DFT results

Q: What does r2SCAN+rVV10, under hydrostatic pressure give for KSbS2 in P21/c?
A: The bulk modulus under hydrostatic pressure is 14 GPa.

Q: What does r2SCAN, under hydrostatic pressure give for CaMg2Sb2 in P-3m1?
A: The bulk modulus under hydrostatic pressure is 43 GPa.

Q: What does r2SCAN+rVV10, under hydrostatic pressure give for InI in Cmcm?
A: The bulk modulus under hydrostatic pressure is 19 GPa.

Task: estimate the r2SCAN, under hydrostatic pressure result for Li4P2S6 in P-31m.
Answer: bulk modulus under hydrostatic pressure 39 GPa

Task: estimate the r2SCAN+rVV10, under hydrostatic pressure result for K2Te in Fm-3m.
Answer: bulk modulus under hydrostatic pressure 15 GPa

Task: estimate the r2SCAN+rVV10, under hydrostatic pressure result for Cs2ThCl6 in Fm-3m.
Answer: bulk modulus under hydrostatic pressure 14 GPa

Q: What does r2SCAN+rVV10, under hydrostatic pressure give for tetragonal scheelite BiVO4 in I41/a?
A: The bulk modulus under hydrostatic pressure is 144 GPa.